First-principles data

4H-silicon carbide, substitutional Cl impurity at the C site, 4H polytype, charge 0, spin 1/2, on the hexagonal site of C, about Cs symmetry, nucleus: C with 4 Si at 1.88 to 1.89 Å, 4.38 Å from the atom with the most spin
functional: DD-PBE0 on HSE06 geometries
A_iso(¹³C): 22.3 MHz
¹³C anisotropic hyperfine parameter b (A∥ = a + 2b): 1.58 MHz
net unpaired spin inside the atomic Voronoi polyhedron: 0.017 electrons

cubic diamond (carbon), interstitial C paired with interstitial C, charge +1, spin 1/2, about C2h symmetry, nucleus: C with 4 C at 1.41 to 1.60 Å, 1.98 Å from the atom with the most spin, mean of 2 alike
functional: r²SCAN on HSE06 geometries
remark: in a test radical the isotropic part was over 25% off the all-electron value
A_iso(¹³C): 34.0 MHz
¹³C anisotropic hyperfine parameter b (A∥ = a + 2b): 2.76 MHz